First-principles data

monoclinic zirconium(IV) oxide in P2_1/c, pair made of Hf on the Zr site and N on the O site (Hf_Zr–N_O), charge +2, spin 1/2, on the O site with 3 Zr at a mean 2.09 Å, about C1 symmetry, nucleus: Zr with 7 O at 2.07 to 2.31 Å, 3.15 Å from the atom with the most spin by PBEsol on HSE06 geometries -> quadrupole coupling eQVzz/h of ⁹¹Zr -44.5 MHz, net spin on the atom (in its Voronoi cell) 0.009 electrons
HfZrO4 in Pc, W on Hf's site next to a vacancy of Zr, polar orthorhombic phase, Hf and Zr in alternate (001) planes, charge -1, spin 1/2, about C1 symmetry, nucleus: Zr with 7 O at 2.00 to 2.29 Å, 2.13 Å from the atom with the most spin by r²SCAN on HSE06 geometries (remark: this charge is never the stable one) -> quadrupole coupling eQVzz/h of ⁹¹Zr 31.6 MHz, net spin on the atom (in its Voronoi cell) -0.013 electrons